## ferroelectric orthorhombic HfO2, Sc incorporated on the Hf sublattice, charge +1, spin 1, about C1 symmetry, nucleus: O with 3 Hf at 2.06 to 2.16 Å, 2.67 Å from the atom with the most spin
DD-PBE0 on HSE06 geometries results
remark: a lower, rearranged state exists; the electron may be partly the host's own
isotropic ¹⁷O hyperfine constant A_iso: -2.47 MHz
axial component of the ¹⁷O hyperfine tensor, (A∥ − A_iso)/2: -4.01 MHz
quadrupolar coupling constant χ of oxygen-17: 1.00 MHz
atomic spin population (Voronoi partitioning): 0.045 electrons